Computed values

PBE run on TiNbSi2 [Immm], (010) face, 9.1 Å thick film finished: γ_surf = 1.3 J/m²
LDA run on delta-AuSn [P63/mmc], (11-20) face, 8.6 Å thick film finished: γ_surf = 0.9 J/m²
revPBE run on V2Al5 [P4/mbm], (100) surface, 9.0 Å film (remark: doubtful: it includes the strain energy of another functional's geometry) finished: γ_surf = 1.9 J/m²
PBE run on RuNi [P4/mmm], (110) face, 12.8 Å thick film finished: γ_surf = 2.5 J/m²
SevenNet-l3i5 (machine-learned potential) run on HfZrO4 [P21/m], (010) surface, 7.1 Å film finished: γ_surf = 0.9 J/m²
PBEsol run on AgFeAs [P4/nmm], (001) face, 6.1 Å thick film (remark: doubtful: it includes the strain energy of another functional's geometry) finished: γ_surf = 0.8 J/m²
r²SCAN run on CoFe [P-6m2], (11-20) face, 6.2 Å thick film (remark: doubtful: it includes the strain energy of another functional's geometry) finished: γ_surf = 1.9 J/m²
MACE-MPA-0 (machine-learned potential) run on Pb2SeTe [R-3m], (11-20) face, 4.5 Å thick film finished: γ_surf = 0.2 J/m²
MACE-MPA-0 (machine-learned potential) run on PdNi5 [P2/m], (001) surface, 12.2 Å film finished: γ_surf = 2.4 J/m²
MACE-MPA-0 (machine-learned potential) run on LiNbO3-type MgSiO3, (11-20) face, 4.9 Å thick film finished: γ_surf = 0.8 J/m²
r²SCAN run on Ti2V2CN [C2/m], (100) face, 6.8 Å thick film (remark: doubtful: it includes the strain energy of another functional's geometry) finished: γ_surf = 2.5 J/m²
CHGNet 0.3.0 (machine-learned potential) run on MnP [Pnma], (100) face, 7.7 Å thick film finished: γ_surf = 1.3 J/m²
MACE-MPA-0 (machine-learned potential) run on NbMo2 [P-3m1], (10-10) surface, 11.6 Å film finished: γ_surf = 3.0 J/m²
r²SCAN run on W2Mo [I4/mmm], (001) surface, 4.7 Å film (remark: doubtful: it includes the strain energy of another functional's geometry) finished: γ_surf = 4.5 J/m²
PET-MAD-S 1.6 (machine-learned potential) run on HfTiGe2Si2 [C2], (100) face, 4.4 Å thick film finished: γ_surf = 1.3 J/m²
PET-OMat-S (machine-learned potential) run on Zr2CS MAX phase [P63/mmc], (11-20) surface, 3.4 Å film finished: γ_surf = 1.7 J/m²
PET-OMat-S (machine-learned potential) run on MgGePAs [R3m], (11-20) face, 4.0 Å thick film finished: γ_surf = 0.3 J/m²
PBEsol run on Ta2WMoSi8 [Cmm2], (010) face, 4.0 Å thick film finished: γ_surf = 2.4 J/m²
PBE run on Nb2AsP [Imm2], (010) face, 3.4 Å thick film finished: γ_surf = 1.8 J/m²
PET-MAD-S 1.6 (machine-learned potential) run on MoRu [P-6m2], (11-20) surface, 8.2 Å film finished: γ_surf = 2.8 J/m²
PBE run on ScAlN2 [P4/mmm], (110) face, 8.7 Å thick film finished: γ_surf = 1.0 J/m²
PBE run on Pb3SSeTe [I4mm], (100) face, 4.4 Å thick film (remark: doubtful: it includes the strain energy of another functional's geometry) finished: γ_surf = 0.1 J/m²
LDA run on hcp Y [P63/mmc], (10-10) surface, 9.3 Å film finished: γ_surf = 1.2 J/m²
PET-OMat-S (machine-learned potential) run on zincblende CdTe [F-43m], (110) face, 6.9 Å thick film finished: γ_surf = 0.2 J/m²
rev-vdW-DF2 run on InAlN2 [I-42d], (110) face, 8.3 Å thick film (remark: doubtful: it includes the strain energy of another functional's geometry) finished: γ_surf = 2.0 J/m²
r2SCAN+rVV10 run on ScCu3In2O6 [C2/m], (010) surface, 4.9 Å film finished: γ_surf = 1.3 J/m²
LDA run on cubic BaCl2, (111) face, 8.5 Å thick film (remark: doubtful: it includes the strain energy of another functional's geometry) finished: γ_surf = 0.3 J/m²
PET-MAD-S 1.6 (machine-learned potential) run on NbRu2Al [P4/mmm], (110) face, 8.8 Å thick film finished: γ_surf = 2.6 J/m²
optB88-vdW run on rhombohedral Sb, (11-20) face, 4.4 Å thick film (remark: doubtful: it includes the strain energy of another functional's geometry) finished: γ_surf = 0.4 J/m²
MACE-MPA-0 (machine-learned potential) run on rocksalt ScN [Fm-3m], (001) face, 20.3 Å thick film finished: γ_surf = 1.4 J/m²
EAM (force field) run on Au [Fm-3m], (001) face, 12.5 Å thick film finished: γ_surf = 0.9 J/m²; vs experiment: Au (Fm-3m): mean surface energy = 1.35 J/m² (solid-vapor interface)
PBEsol run on TiTaSi4 [Amm2], (010) face, 3.5 Å thick film finished: γ_surf = 2.3 J/m²